Computed values

rhombohedral VNbTi2N4 in R3m, No. 160 (-1.5% (10-10) biaxial strain) was studied in BLYP, where its density of states within about 0.2 eV of the Fermi level equals 0.501 states/eV per atom.

Within GLLB-SC, a two-dimensional crystal of GeP (germanium phosphide) (-1% in-plane biaxial strain) is found to have a hole mass (harmonic mean over directions) of 0.399 m_e.